DFT results

According to r²SCAN+SOC, Zr3S3Se2Te (No. 156) has a mean density of states in a window of roughly ±0.4 eV centred on EF of 0.236 states/eV per atom.
At the v2-sregTM level, MgLaCu2Al (I-4m2) shows a mean density of states in a window of roughly ±0.4 eV centred on EF of 0.762 states/eV per atom.
According to DFT (r2SCAN), CrRu3Pt2 (No. 6) has a mean density of states in a window of roughly ±0.4 eV centred on EF of 0.909 states/eV per atom.
According to hybrid DFT (HSE06), Pd12CuIn3 (P4/mmm) has a mean density of states in a window of roughly ±0.4 eV centred on EF of 0.491 states/eV per atom.
At the r²SCAN+SOC level, HfTi3Ge2Si6 (C2) shows a mean density of states in a window of roughly ±0.4 eV centred on EF of 0.329 states/eV per atom.
At the r²SCAN+SOC level, a neutral In-on-Cu antisite in Y3Cu2In3 (P31m) (24-atom cell) shows a mean density of states in a window of roughly ±0.4 eV centred on EF of 0.553 states/eV per atom.
According to DFT (PBEsol), MnCoFe2Pt4Pd2Ni2 (No. 6) has a mean density of states in a window of roughly ±0.4 eV centred on EF of 1.056 states/eV per atom, a spin polarisation in the vicinity of the Fermi level of -26.14 %, a highest spin moment of any atom of 3.152 μB and an excess enthalpy over a mechanical mixture of Pm MnCoFe6Pd2Ni2 and Pm MnCoPt6Pd2Ni2 of -7.505 meV/atom.
According to hybrid DFT (HSE06), a neutral zirconium monovacancy (VZr) (site 2 of 3) in YZr5N6 (No. 12) (simulation box of 36 atoms) has a mean density of states in a window of roughly ±0.4 eV centred on EF of 0.208 states/eV per atom.
According to BEEF-vdW, a neutral native arsenic interstitial (As(i)) in Sc2AsTe (No. 194) (simulation box of 32 atoms) (remark: doubtful: the average over energy may be far from the value at the Fermi level itself, and can even change the other way) has a mean density of states in a window of roughly ±0.4 eV centred on EF of 0.484 states/eV per atom.
At the hybrid DFT (HSE06) level, Nb4Ag3AuIn4 (No. 44) shows a mean density of states in a window of roughly ±0.4 eV centred on EF of 0.576 states/eV per atom and an excess enthalpy over a mechanical mixture of P63/mmc NbAuIn and P63/mmc NbAgIn of -1.595 meV/atom.
According to DFT (r2SCAN), a vanadium-for-niobium substitution (site 1 of 2) in Nb4B2SnAs (No. 187) (1 of 16 replaced) has a mean density of states in a window of roughly ±0.4 eV centred on EF of 0.349 states/eV per atom.
At the DFT (r2SCAN) level, Pd substituting for Ta (site 2 of 2) in 4Hb-TaSe2 (P63/mmc) (1 in 12) shows a mean density of states in a window of roughly ±0.4 eV centred on EF of 0.569 states/eV per atom.
According to hybrid DFT (HSE06), a neutral interstitial oxygen atom (O(i)) in SnSi7C2Ge6 (No. 44) (simulation box of 32 atoms) has a mean density of states in a window of roughly ±0.4 eV centred on EF of 0.113 states/eV per atom.
At the r²SCAN+SOC level, Ag8Cu (No. 164) shows a mean density of states in a window of roughly ±0.4 eV centred on EF of 0.252 states/eV per atom.
According to r²SCAN+rVV10, neutral antisite nickel on the gold sublattice (NiAu) in NiAu2Zn (No. 123) (simulation box of 32 atoms) has a mean density of states in a window of roughly ±0.4 eV centred on EF of 0.489 states/eV per atom.
At the optB86b-vdW level, a neutral native oxygen interstitial (O(i)) in ScTiO (No. 129) (simulation box of 24 atoms) shows a mean density of states in a window of roughly ±0.4 eV centred on EF of 0.705 states/eV per atom.
At the DFT (r2SCAN) level, neutral antisite phosphorus on the magnesium sublattice (PMg) in MgIrP (No. 62) (simulation box of 24 atoms) shows a mean density of states in a window of roughly ±0.4 eV centred on EF of 0.322 states/eV per atom.
According to DFT (PBEsol), a thallium-for-indium substitution (TlIn) in Ir5InAl4 (No. 123) (1 of 4 replaced) has a mean density of states in a window of roughly ±0.4 eV centred on EF of 0.226 states/eV per atom.
At the r²SCAN+rVV10 level, an iron-for-nickel substitution (FeNi) in CoNiCuAl3 (No. 99) (1 of 4 replaced) shows a mean density of states in a window of roughly ±0.4 eV centred on EF of 0.312 states/eV per atom, a spin polarisation in the vicinity of the Fermi level of 8.63 %, a total spin moment per cell of 3.439 μB and a highest spin moment of any atom of 1.408 μB.
According to DFT (PBEsol), a bismuth-for-vanadium substitution (Bi(V)) in V2AlC MAX phase (No. 194) (1 of 16 replaced) has a mean density of states in a window of roughly ±0.4 eV centred on EF of 0.588 states/eV per atom.
At the r²SCAN+SOC level, a neutral copper monovacancy (VCu) in Hf4RhCu (No. 123) (simulation box of 24 atoms) shows a mean density of states in a window of roughly ±0.4 eV centred on EF of 0.733 states/eV per atom.
According to hybrid DFT (HSE06), a neutral Se-on-Ag antisite in a sheet of AgSeO3 (20-atom cell) has a mean density of states in a window of roughly ±0.4 eV centred on EF of 0.131 states/eV per atom.
According to r²SCAN+D3(BJ)-ATM, a neutral O interstitial in Ta2W3Mo3 (Pmm2) (32-atom cell) has a mean density of states in a window of roughly ±0.4 eV centred on EF of 0.454 states/eV per atom.
According to DFT (r2SCAN), Ni6Au2SnPb11 (No. 6) has a mean density of states in a window of roughly ±0.4 eV centred on EF of 0.469 states/eV per atom and an excess enthalpy over a mechanical mixture of R-3m Ni3AuSn6 and R-3m Ni3AuPb6 of 1.563 meV/atom.